* TmTl₂CsCl₆ (space group R3): r2SCAN+rVV10 minimum thulium–chlorine bond distance d_min 2.58 Å, minimum thallium–chlorine bond distance d_min 3.10 Å, minimum cesium–chlorine bond distance d_min 3.29 Å